First-principles data

| Compound | Theory | Result |
|---|---|---|
| MoP (10-11) [P-6m2]/AgGaTe2 (110) [I-42d] interface | r²SCAN+rVV10 | shortest interatomic distance across the interface 2.52 angstrom; interfacial dipole shift -0.52 eV |
| MgAg (110) [Pm-3m]/Cu2HgGeS4 (001) [I-42m] interface | r²SCAN+rVV10 | shortest interatomic distance across the interface 2.55 angstrom; interfacial dipole shift -0.18 eV |
| ErSb (100) [Fm-3m]/BeO (10-10) [P6_3mc] interface | r²SCAN+rVV10 | shortest interatomic distance across the interface 2.35 angstrom; interfacial dipole shift 0.62 eV |
| AuSn4 (010) [Ccce]/InGaSb2 (100) [P-4m2] [zincblende (110)] interface | r²SCAN+rVV10 | shortest interatomic distance across the interface 2.81 angstrom; interfacial dipole shift -0.11 eV |
| Fe (100) [Im-3m]/BaTiO3 (100) [P4mm] interface | r²SCAN+rVV10 | shortest interatomic distance across the interface 1.90 angstrom; interfacial dipole shift -1.14 eV |
| Fd-3m NdPt2(110) on Amm2 KNbO3(010) | r²SCAN+rVV10 | shortest interatomic distance across the interface 2.29 angstrom; interfacial dipole shift -0.21 eV |
| Cmc21 SrBi2Ta2O9(100) on Pm-3m Rb3AuO(100) | r²SCAN+rVV10 | shortest interatomic distance across the interface 2.18 angstrom |
| MoC (11-20) [P-6m2]/Nb2O5 (100) [C2/c] interface | r²SCAN+rVV10 | shortest interatomic distance across the interface 2.04 angstrom; interfacial dipole shift -0.72 eV |